First-principles data

Ag2MnSiSe4 in Pmn2_1 was studied in r²SCAN+rVV10, where its magnetic moment per atom equals 0.00 μ_B/atom.
RbK2CeF8 in I-4m2 was studied in r2SCAN meta-GGA, where its magnetic moment per atom equals 0.08 μ_B/atom.
CaGe2VO7 in C2 was studied in r²SCAN+U, where its magnetic moment per atom equals 0.09 μ_B/atom.
perovskite RbMnF3 in Pm-3m was studied in r²SCAN+U, where its magnetic moment per atom equals 0.00 μ_B/atom.
LiTi2O4 in C2/m was studied in r²SCAN+U, where its magnetic moment per atom equals 0.00 μ_B/atom.
Within r2SCAN meta-GGA, CaNiAs in P6_3/mmc is found to have a magnetic moment per atom of 0.07 μ_B/atom.
Within r²SCAN+U, Fr2V3O8 in P4bm is found to have a magnetic moment per atom of 0.08 μ_B/atom.
Mn2CoSn3 in Cmmm was studied in r2SCAN meta-GGA, where its magnetic moment per atom equals 1.34 μ_B/atom.
Within r2SCAN meta-GGA, Mg14ZrBi in Amm2 is found to have a magnetic moment per atom of 0.00 μ_B/atom.
K2NaUBr6 in P2_1/c was studied in r²SCAN+U, where its magnetic moment per atom equals 0.30 μ_B/atom.
Co2Rh3 in Immm was studied in r2SCAN meta-GGA, where its magnetic moment per atom equals 0.00 μ_B/atom.
Within r2SCAN meta-GGA, La4Ce3YN8 in R-3m is found to have a magnetic moment per atom of 0.10 μ_B/atom.
Within r²SCAN+rVV10, Rb2LiPdBr6 in R-3m is found to have a magnetic moment per atom of 0.10 μ_B/atom.
RbPtTeO6 in P312 was studied in r2SCAN meta-GGA, where its magnetic moment per atom equals 0.11 μ_B/atom.
C8H10Mn3N8O10 in P2_1/c was studied in r²SCAN+rVV10, where its magnetic moment per atom equals 0.00 μ_B/atom.
Within r2SCAN meta-GGA, Ni6Cu3Zn in Cm is found to have a magnetic moment per atom of 0.29 μ_B/atom.
Li2AcPuO6 in R-3 was studied in r²SCAN+U, where its magnetic moment per atom equals 0.00 μ_B/atom.
Ni2Pd3Pt in C2/m was studied in r2SCAN meta-GGA, where its magnetic moment per atom equals 0.52 μ_B/atom.
Within r2SCAN meta-GGA, ScFeOs in Imma is found to have a magnetic moment per atom of 0.80 μ_B/atom.
Within r²SCAN+rVV10, KNiPaTe3 in P2_1/m is found to have a magnetic moment per atom of 0.01 μ_B/atom.
Na2VAs2 in Ibam was studied in r2SCAN meta-GGA, where its magnetic moment per atom equals 0.00 μ_B/atom.
Within r2SCAN meta-GGA, MnRhZn in Cm is found to have a magnetic moment per atom of 0.00 μ_B/atom.
Y6Mg3Zn in P2_1/m was studied in r2SCAN meta-GGA, where its magnetic moment per atom equals 0.13 μ_B/atom.
Within r²SCAN+U, Sr4Mn3O8Cl2 in I4/mmm is found to have a magnetic moment per atom of 0.00 μ_B/atom.